Formula & Space group & Case & Theory & Electron affinity [eV] \\
\hline
Mg3BN3 & P4/mmm & (110) surface, 6.5 Å film & BLYP & 2.90 \\
YTlSeTe & P6̄m2 & (112̄0) facet, 6.3 Å thick film & PBEsol & 3.33 \\
ordered Hg₀.₂Zn₀.₈Te & Imm2 & (100) facet, 4.3 Å thick film & r²SCAN & 3.25 \\
SnSi₂Ge₃ & C2/m & (100) facet, 17.2 Å film with H-terminated surfaces & HSE06 & 3.62 \\